Calculated properties

Crystal	Symmetry	System	Method	Remark	Result
Pca2₁ Hf0.5Zr0.5O2 with 6.25% Eu on cation sites, compensated by vacancies on 1.56% of O sites	-	σ = 0, Hf15Zr15Eu2O63 SQS (one configuration), lowest path found for P reversal of 32 f.u., no constraint on the path	LDA	not checked against measurements	ferroelectric switching barrier 35.8 meV per formula unit
m-HfO2	-	hafnium-site aluminum next to hafnium-site zirconium (Al_Hf–Zr_Hf), charge 0, spin 1/2, about C1 symmetry, nucleus: O with 1 Al at 2.12 Å and 2 Hf at 2.29 Å, with the most spin	HSE06	a lower, rearranged state exists	¹⁷O principal hyperfine coupling constant (smallest in magnitude) 78.0 MHz; ¹⁷O A-tensor eigenvalue of intermediate magnitude 78.9 MHz; ¹⁷O A-tensor eigenvalue of largest magnitude -306 MHz; core-polarisation term of the isotropic ¹⁷O HFCC 109 MHz
amorphous In-Ga-Zn-O (In:Ga:Zn = 1:4:1)	-	Zn atom (bonded to 4 O; to 5 O without the defect; 2.71 Å from the defect) at an O vacancy holding one H (charge +1; as H on metal; the missing O was bonded to 2 Ga and 1 Zn; nearest metals Ga at 1.7 Å, Ga at 2.2 Å, Zn at 2.7 Å, Ga at 2.9 Å and Ga at 3.5 Å)	r2SCAN	such values missed their lab check; a learned potential made the glass	QCC C_Q for Zn-67 26.5 MHz; EFG tensor asymmetry 0.57
amorphous HfO2 film with Ti3AlC(001) top and bottom electrodes	-	Hf atom (bonded to 7 O at 2.02 to 2.55 Å and 1 Cl at 2.63 Å; bonded to the added Cl; 3.1 Å into the amorphous HfO2 from the electrode's outer plane) at Cl on O's site (1.9 Å into the amorphous HfO2 from the electrode's outer plane) in a stack	PBEsol ΔSCF on r²SCAN geometries	atoms' shifts narrowly missed their lab check; one small model of the interface; the stack's own moments are left out; a final state screened by an electron from the metal, up to 1 eV under the poorly screened one; the oxide's binding energies are probably too high	Hf 4f chemical shift with respect to HfF4 vapour (solid's binding energy from the Fermi level, vapour's from the vacuum level) -8.04 eV
HfAu3	Pmmn	with the a axis shorter than b	RPBE	not checked against measurements	squared Drude plasma frequency (ħω_p)² along a 18.6 eV²; ħ²ω_p² (Drude, E ∥ b) 31.0 eV²; (ħω_p,c)² 12.7 eV²
additional N atom in a-Ti35Al15N50	-	averaged over cells	r2SCAN	not checked against measurements; a learned potential made the glass	zero-point vibrational correction to the heat of solution at the most favorable site, from N2 gas 0.02 eV
a-ZrSiO4	-	reaction Si-O + H2 → Si-H + H-O of one molecule with one Si-O bond, for cleavage of one 1.67 Å bond chosen for its low final-state energy, with attack on Si bound to 4 O and the leaving O bridging 1 Si and 2 Zr at 98° and 105° to the cleaved bond	r²SCAN+rVV10	a learned potential made the glass	zero-point correction ΔE_ZPE for the intact molecule adjacent to the bond before reaction (vs. isolated molecule and pristine glass) 0.09 eV; zero-point energy correction to the transition-state energy relative to the free gas and the empty glass 0.14 eV; ZPE correction to the reaction energy (from the gas-phase molecule and pristine glass) 0.25 eV
Si2N2O	Cmc21	P on Si's site, net spin 0 μB at charge +1 and 1 μB at charge 0	r2SCAN	one charge is never the lowest (negative U); from an extrapolated curve; such values missed their lab check	ΔE_rel at q = 0, initial geometry q = +1 2.19 eV; S (q = 0, from the q = +1 geometry) 42
H/Si(100)-(2×1) with H-Si-Si-H dimers	-	etch step (*Si)2(*SiH)SiH + F2(g) → (*Si)(*SiH)SiHF + *SiF (F2 breaking the Si-Si back bond; biaxially strained by -2%), 1.14 nm² surface cell	r²SCAN+rVV10	-	Δμ per cell along the outward normal (final minus initial surface, any gaseous product removed) -0.17 e Å
reaction Rh(hfac)(CO)2(g) + 2 HCOOH(g) → Rh(s) + CF3CHO(g) + 7 CO(g) + 1/2 H2(g) + 3 HF(g)	-	hfac: hexafluoroacetylacetonate	ωB97M(2) with measured sublimation enthalpies	the same calculation in ωB97M-V missed its lab check	reaction enthalpy at 298 K 3.00 eV
amorphous InGaZnO4 (cooled at 270 K/ps)	-	O atom (bonded to 2 In, 1 Ga and 1 Zn; 3.46 Å from the defect) at interstitial H (charge -1; as a hydroxyl; nearest metals In at 2.4 Å, In at 2.6 Å, Zn at 2.6 Å, Zn at 2.8 Å and Ga at 2.9 Å)	LAK on r²SCAN geometries	such values missed their lab check; a learned potential made the glass; it may ionize in a larger cell; metals trap two of the electrons, and in HSE06 such forms are almost never as stable as charge +1; includes a lasting rearrangement of the glass; the sign means little, as η is near 1	electric quadrupole coupling constant C_Q of the O-17 nucleus -2.85 MHz
anion-doped polar o-ZrO2 with 3.12% of the anion sites occupied by N and 1.56% of the O sites vacant as charge compensation	-	(001) film, in-plane strain +2% (biaxial), Zr32O61N2 cell, uniform P → −P via Pbcm, O ions crossing cation planes	r²SCAN+rVV10	this method missed its lab check; real films switch at far lower fields	ideal coercive field from the steepest point of the switching energy profile, forward 15.1 MV/cm; ideal coercive field from the steepest point of the switching energy profile, backward 14.1 MV/cm
gaseous HfCl3(dmp)	-	name: trichloro(3-dimethylaminopropyl)hafnium	binary-encounter-Bethe (BEB) theory on G0W0 levels//ωB97X-D3(BJ)	not checked against measurements	peak total electron-impact ionisation cross-section 31.3 Å²; electron energy at which the ionization cross section peaks 71 eV
anatase TiO2	I41/amd	titanium-site cobalt (Co_Ti), total spin moment of 1 μB in the 0 charge state and 2 μB in the -1 charge state, with a metastable structure in the -1 charge state	HSE06	the same atoms are lower as another defect; a lower electronic state was found; the host also self-traps holes; such barriers missed their lab check, and real ones can be far lower	E_b,p (classical, CC diagram, q = -1 before capture) 0.05 eV; Marcus activation energy for hole capture by the defect in charge state -1 0.04 eV
a-In-Zn-O (cation ratio In:Zn = 5:1)	-	In atom (neighbours O at 2.05, 2.12, 2.15, 2.15, 2.25 and 2.28 Å; nearest metal Zn at 3.18 Å), melt-quench model no. 6, without defects	LAK ΔSCF on r²SCAN geometries	not checked against measurements; a learned potential made the glass	In 3d BE shift vs. mean In BE of the defect-free film -0.34 eV
bilayer of boron phosphide on WSSe (Se-W-S from the bottom) sliding from AbA Bc to AbA Ca stacking	-	stacking listed bottom to top, anions in uppercase, layers strained to a common in-plane lattice constant	rev-vdW-DF2	not checked against measurements	in-plane lattice constant 3.221 Å
otherwise clean (001) surface of GaAs in the β2(2×4) structure	-	reaction In(CH3)2* → InCH3* + CH3* (decomposition of an adsorbed fragment; the group's CH3 moves to a surface As atom that is bonded to its site, and its In atom bonds to a surface As atom that is two bonds from its site) at a threefold atom at the trench's edge and the dimer atom that it bears (Ga-CH3 and As-In(CH3)2), 2.55 nm² surface cell	r²SCAN+rVV10	other bonds change too; the saddle covers only part of the step; the surface rearranged as it relaxed	ΔZPE‡ -0.04 eV
Ga monomer on Pt(100)	-	-	r²SCAN+rVV10	-	adatom–surface-atom exchange energy 0.579 eV
a-Ga-Zn-O (cation ratio Ga:Zn = 1:1)	-	Zn atom (bonded to 4 O and 1 H; to 4 O without the defect; 2.20 Å from the defect) at interstitial H (charge -1; as H on metal; nearest metals Zn at 1.6 Å, Zn at 2.2 Å, Zn at 2.4 Å, Zn at 2.8 Å and Ga at 2.8 Å)	r2SCAN	such values missed their lab check; a learned potential made the glass; usually not the lowest form at this charge; includes a lasting rearrangement of the glass	QCC C_Q for Zn-67 -34.6 MHz; EFG tensor asymmetry 0.88
bulk InP (F-43m) in which Y substitutes for 6.25% of the In (N_Y = 1.2×10²¹ cm⁻³)	-	periodically arranged neutral impurities, cell dimensions from r2SCAN+rVV10 for the undoped crystal, no spin-orbit interaction	r2SCAN	not checked against measurements	host-band free-carrier count per dopant 0.00
corundum (Al2O3)	-	aluminum-site germanium next to aluminum-site zirconium (Ge_Al–Zr_Al), charge +1, spin 1/2, about C3 symmetry, nucleus: Al with 6 O at 1.82 to 2.03 Å, 3.76 Å from the atom with the most spin, mean of 3 alike	HSE06	this charge is never the stable one; the isotropic part lacks core polarization	a_iso(²⁷Al) 8.05 MHz; b(²⁷Al) = (A_∥ − A_iso)/2 0.93 MHz
Sb2Te3	-	Te primary knock-on atom (PKA), tetradymite structure, 3 bonded Sb neighbours, 140-atom simulation cell, 0 K, lattice from r2SCAN+rVV10, PKA velocity along [-0.48 1 -0.52 -0.01], misaligned 46° from the nearest bond direction, straight-line closest approach 0.2 Å to the Te atom 4.3 Å downstream, single MD trajectory after a 14.3 eV recoil	PBEsol on r²SCAN geometries	not checked against measurements	stored energy of the relaxed damage 2.88 eV
Zn substituting for Al at the Σ3 (111)[1-10] symmetric tilt grain boundary in CsCl-type NiAl	-	1.76 solute atoms per nm²	r²SCAN + Landauer transport	this method missed its lab check on pure metals' clean boundaries; the solute hardly binds there; the solute's site lies off the boundary plane; may not be converged	excess specific resistance relative to the clean boundary 0.031 fΩ m²; specific resistance (resistance × area) 0.730 fΩ m²; average electron reflection coefficient 44.1 %; G/A (Landauer) 0.6040 ×10¹⁵ S/m²
substitutional Cl on the O site in amorphous In-Zn-O (In:Zn = 1:5)	-	Fermi energy set to the CBM, with respect to ½Cl2 and ½O2	HSE06 (relaxed in HSE06)	a learned potential made the glass; not checked against measurements; some sites trap no further electrons	SD of E_form over sites (charge state +1) 0.34 eV